compound & symmetry & case & method & remark & result \\
\hline
orthorhombic Li$_4$Tb$_3$Sn$_4$ & No. 71 & (121) facet & r2SCAN meta-GGA & on (121), with the saddle 0.19 eV below the gas & barrier to splitting gaseous NH3 in r2SCAN 0.00 eV \\
tetragonal Hf$_3$Sb & No. 82 & (110) facet & r2SCAN meta-GGA & on (110), with the saddle 0.68 eV below the gas & barrier to splitting gaseous NH3 in r2SCAN 0.00 eV \\
orthorhombic MgCoAl$_2$ & No. 63 & (010) facet & r2SCAN meta-GGA & on (010), with the saddle 0.06 eV below the gas & barrier to splitting gaseous NH3 in r2SCAN 0.00 eV \\
orthorhombic Zr$_2$Zn$_3$Al & No. 25 & (111) facet & r2SCAN meta-GGA & on the ZnAl side of (111), with the saddle 0.35 eV below the gas & barrier to splitting gaseous NH3 in r2SCAN 0.00 eV \\
Ni2ZnSb & Fm-3m & (110) surface & r2SCAN meta-GGA & on (110), N next to Zn, H to Ni & barrier to splitting gaseous NH3 in r2SCAN 0.60 eV; barrier to splitting adsorbed NH3 in r2SCAN 1.30 eV; transition-state energy for splitting NH3 in r2SCAN 0.6 eV \\
monoclinic Hf$_5$NbN$_6$ & No. 12 & (10$\bar{1}$) facet & r2SCAN meta-GGA & on (10−1), with the saddle 0.26 eV below the gas & barrier to splitting gaseous NH3 in r2SCAN 0.00 eV \\
orthorhombic BaCu$_2$Ga$_3$ & No. 63 & (100) facet & r2SCAN meta-GGA & on the BaGa side of (100), N next to Ba, H to Ba and Ga & barrier to splitting gaseous NH3 in r2SCAN 0.08 eV; barrier to splitting adsorbed NH3 in r2SCAN 0.67 eV; transition-state energy for splitting NH3 in r2SCAN 0.077 eV; energy of NH3's fragments side by side in r2SCAN -1.13 eV \\
Th2Mn12P7 & P-6 & (10-10) surface & r2SCAN meta-GGA & on the Mn2P side of (10−10), with the saddle 0.35 eV below the gas & barrier to splitting gaseous NH3 in r2SCAN 0.00 eV \\